First-principles data

With DFT-PBEsol, we obtain for Ca3BeN2O [P4/mmm] a lowest optical phonon frequency at Γ (imaginary shown as negative) of 126.0 cm-1. With DFT-PBEsol, we obtain for triclinic HgO$_{8}$W$_{2}$Zn$_{3}$ [P1, no. 1] (+1.2% uniaxial strain along [001]) a lowest optical phonon frequency at Γ (imaginary shown as negative) of 32.08 cm-1, an average electronic part of the relative permittivity of 7.086 and an orientationally averaged refractive index in the long-wavelength limit of 2.662. Calculations on tetragonal Sc-Rh-Pt compound Sc2RhPt [No. 123] with DFT-PBEsol yield a lowest optical phonon frequency at Γ (imaginary shown as negative) of 95.99 cm-1. Calculations on orthorhombic AuLiS [Cmcm, no. 63] with DFT-PBEsol yield a lowest optical phonon frequency at Γ (imaginary shown as negative) of 40.94 cm-1, an average electronic part of the relative permittivity of 7.055 and an orientationally averaged refractive index in the long-wavelength limit of 2.656. With DFT-PBEsol, we obtain for tetragonal CrNi$_{8}$Re [P4/m, no. 83] a lowest optical phonon frequency at Γ (imaginary shown as negative) of 156.5 cm-1. With DFT-r2SCAN, we obtain for tetragonal Al$_{2}$FeRh [P4/mmm, no. 123] a lowest optical phonon frequency at Γ (imaginary shown as negative) of 179.4 cm-1. Calculations on tetragonal InNi$_{2}$Pd [P4/mmm, no. 123] with DFT-r2SCAN yield a lowest optical phonon frequency at Γ (imaginary shown as negative) of 118.4 cm-1. With DFT-HSE06, we obtain for rhombohedral MnNb$_{2}$Ti$_{3}$ [R$\bar{3}$m, no. 166] a lowest optical phonon frequency at Γ (imaginary shown as negative) of 138.2 cm-1. With DFT-PBEsol, we obtain for orthorhombic potassium cyanide (KCN) [Pmmn, no. 59] a lowest optical phonon frequency at Γ (imaginary shown as negative) of 54.47 cm-1. With DFT-r2SCAN, we obtain for rhombohedral La$_{2}$Rh [R$\bar{3}$m, no. 166] (remark: doubtful: it relaxed to a cell whose proportions differ from the given one's by over 8%) a lowest optical phonon frequency at Γ (imaginary shown as negative) of 63.11 cm-1. With DFT-r2SCAN, we obtain for rhombohedral GaH$_{6}$Y [R$\bar{3}$m, no. 166] a lowest optical phonon frequency at Γ (imaginary shown as negative) of -456.6 cm-1. With DFT-PBEsol, we obtain for rhombohedral BiF$_{6}$Tl [R$\bar{3}$m, no. 166] a lowest optical phonon frequency at Γ (imaginary shown as negative) of -35.52 cm-1 and an average electronic part of the relative permittivity of 2.981. With DFT-PBEsol, we obtain for tetragonal CaNRu [P4$_{2}$/mmc, no. 131] a lowest optical phonon frequency at Γ (imaginary shown as negative) of 102.7 cm-1. With PET-MAD-S 1.6 (machine-learned potential), we obtain for tetragonal As$_{2}$Ga$_{4}$NSb [I$\bar{4}$, no. 82] a lowest optical phonon frequency at Γ (imaginary shown as negative) of 78.10 cm-1. Calculations on trigonal ordered K$_{0.5}$Li$_{2.5}$Bi [P3m1, no. 156] with DFT-PBEsol yield a lowest optical phonon frequency at Γ (imaginary shown as negative) of 30.67 cm-1. Calculations on tetragonal Al$_{2}$P$_{4}$SiZn [I$\bar{4}$2m, no. 121] with B3LYP+SOC yield a lowest optical phonon frequency at Γ (imaginary shown as negative) of 130.4 cm-1.